Computed values

CCSD(T)//PBE0-D3(BJ) gives the gas-phase reaction SiH(OMe)3 → Si(OMe)3 + H a reaction enthalpy for bond cleavage at 298 K of 408.9 kJ/mol.

ωB97M(2)//PBE0-D3(BJ) predicts that the gas-phase reaction VCl3(NEt2) → VCl3 + NEt2 (remark: not checked against measurements) has a reaction enthalpy for bond cleavage at 298 K of 299.5 kJ/mol.

CCSD(T)//PBE0-D3(BJ) gives the gas-phase reaction SnH2(NH3) → SnH2 + NH3 (remark: not checked against measurements) a reaction enthalpy for bond cleavage at 298 K of 78.5 kJ/mol.

ωB97M(2)//PBE0-D3(BJ) gives the gas-phase reaction BCl(OH)2 → B(OH)2 + Cl (remark: not checked against measurements) a reaction enthalpy for bond cleavage at 298 K of 509.8 kJ/mol.

r2SCAN-D4//PBE0-D3(BJ) predicts that the gas-phase reaction Hf(OMe)3(OtBu) → Hf(OMe)2(OtBu) + OMe (remark: not checked against measurements) has a reaction enthalpy for bond cleavage at 298 K of 459.2 kJ/mol.

PBE0-D3(BJ) predicts that the gas-phase reaction HfH(NMe2)3 → HfH(NMe2)2 + NMe2 (remark: not checked against measurements) has a reaction enthalpy for bond cleavage at 298 K of 393.3 kJ/mol and a reaction entropy ΔS_r (298 K, 1 bar) of 197 J/(mol K).

PBE0-D3(BJ) predicts that the gas-phase reaction SnH3I → SnH2I + H has a reaction enthalpy for bond cleavage at 298 K of 292.4 kJ/mol and a reaction entropy ΔS_r (298 K, 1 bar) of 125 J/(mol K).

r2SCAN-D4//PBE0-D3(BJ) predicts that the gas-phase reaction PbI3 → PbI2 + I has a reaction enthalpy for bond cleavage at 298 K of 74.7 kJ/mol.

CCSD(T)//PBE0-D3(BJ) predicts that the gas-phase reaction ScCl2(NHMe) → ScCl2 + NHMe (remark: not checked against measurements) has a reaction enthalpy for bond cleavage at 298 K of 406.5 kJ/mol.

CCSD(T)//PBE0-D3(BJ) gives the gas-phase reaction SbCl3(NH3) → SbCl3 + NH3 (remark: not checked against measurements) a reaction enthalpy for bond cleavage at 298 K of 36.8 kJ/mol.

CCSD(T)//PBE0-D3(BJ) gives the gas-phase reaction S(NH2)2 → S(NH2) + NH2 (remark: not checked against measurements) a reaction enthalpy for bond cleavage at 298 K of 246.8 kJ/mol.

PBE0-D3(BJ) predicts that the gas-phase reaction Rh(C5Me5)(cod) → Rh(cod) + C5Me5 (cod: 1,5-cyclooctadiene) (remark: not checked against measurements) has a reaction enthalpy for bond cleavage at 298 K of 373.2 kJ/mol and a reaction entropy ΔS_r (298 K, 1 bar) of 233 J/(mol K).

ωB97M-V//PBE0-D3(BJ) predicts that the gas-phase reaction TiCpMe3 → TiCpMe2 + Me has a reaction enthalpy for bond cleavage at 298 K of 226.3 kJ/mol, a G(products) − G(reactants) at 298 K and 1 bar of 178 kJ/mol, a G(products) − G(reactants) at 500 K and 1 bar of 146 kJ/mol and a G(products) − G(reactants) at 700 K and 1 bar of 116 kJ/mol.

CCSD(T)//PBE0-D3(BJ) gives the gas-phase reaction WF6(CO) → WF6 + CO (remark: a ligand is only loosely held) a reaction enthalpy for bond cleavage at 298 K of 1.0 kJ/mol.

CCSD(T)//PBE0-D3(BJ) gives the gas-phase reaction MoOCl3 → MoCl3 + O (remark: not checked against measurements) a reaction enthalpy for bond cleavage at 298 K of 586.4 kJ/mol.

ωB97M-V//PBE0-D3(BJ) predicts that the gas-phase reaction Zn(acac)2(NH3) → Zn(acac)2 + NH3 (acac: acetylacetonato) (remark: not checked against measurements) has a reaction enthalpy for bond cleavage at 298 K of 34.1 kJ/mol, a G(products) − G(reactants) at 298 K and 1 bar of 2 kJ/mol, a G(products) − G(reactants) at 500 K and 1 bar of -22 kJ/mol and a G(products) − G(reactants) at 700 K and 1 bar of -46 kJ/mol.

ωB97M(2)//PBE0-D3(BJ) gives the gas-phase reaction Ga(iPrCp)3 → Ga(iPrCp)2 + iPrCp (remark: not checked against measurements; a species has a lower, rearranged form) a reaction enthalpy for bond cleavage at 298 K of 267.7 kJ/mol.

CCSD(T)//PBE0-D3(BJ) predicts that the gas-phase reaction ScCp2Me → ScCp2 + Me (remark: not checked against measurements) has a reaction enthalpy for bond cleavage at 298 K of 268.7 kJ/mol.

ωB97M-V//PBE0-D3(BJ) predicts that the gas-phase reaction Sc(NCO)3 → Sc(NCO)2 + NCO (remark: not checked against measurements) has a reaction enthalpy for bond cleavage at 298 K of 501.3 kJ/mol, a G(products) − G(reactants) at 298 K and 1 bar of 451 kJ/mol, a G(products) − G(reactants) at 500 K and 1 bar of 414 kJ/mol and a G(products) − G(reactants) at 700 K and 1 bar of 378 kJ/mol.

PBE0-D3(BJ) gives the gas-phase reaction ZnHBr → ZnH + Br a reaction enthalpy for bond cleavage at 298 K of 392.4 kJ/mol and a reaction entropy ΔS_r (298 K, 1 bar) of 123 J/(mol K).

CCSD(T)//PBE0-D3(BJ) predicts that the gas-phase reaction GaH3(NHMe2) → GaH3 + HNMe2 has a reaction enthalpy for bond cleavage at 298 K of 109.3 kJ/mol.

ωB97M-V//PBE0-D3(BJ) gives the gas-phase reaction Ta(NtBu)(NEt2)3 → Ta(NtBu)(NEt2)2 + NEt2 (remark: not checked against measurements) a reaction enthalpy for bond cleavage at 298 K of 377.8 kJ/mol, a G(products) − G(reactants) at 298 K and 1 bar of 315 kJ/mol, a G(products) − G(reactants) at 500 K and 1 bar of 270 kJ/mol and a G(products) − G(reactants) at 700 K and 1 bar of 225 kJ/mol.

r2SCAN-D4//PBE0-D3(BJ) gives the gas-phase reaction Ga(dmap) → Ga + dmap (dmap: 1-dimethylamino-2-propoxo) (remark: not checked against measurements) a reaction enthalpy for bond cleavage at 298 K of 401.4 kJ/mol.

r2SCAN-D4//PBE0-D3(BJ) gives the gas-phase reaction Pt(PMe3)2 → Pt(PMe3) + PMe3 (remark: not checked against measurements) a reaction enthalpy for bond cleavage at 298 K of 220.3 kJ/mol.